crystal; symmetry; theory; result
tetragonal Ba3Cl8Sr; No. 139; r2SCAN+rVV10 shifted to the HSE06 gap; "refractive index at long wavelengths 1.70; electronic permittivity 2.88; refractive index at 589 nm 1.72; birefringence at long wavelengths 0.000; birefringence at 589 nm 0.000; Abbe number 48"
cubic H6Mg2Ru; No. 225; r²SCAN; "elastic constant (C11) 162 GPa; elastic constant (C12) 41.0 GPa; elastic constant (C44) 55.4 GPa"